First-principles data

Compound & Space group & Case & Theory & Remark & Surface energy per unit area [J m-2] \\
\hline
intermetallic Mg$_2$NiAg(110) & P4/mmm & 15.2 Å film & DFT (LDA) & doubtful: it includes the strain energy of another functional's geometry & 1.24 \\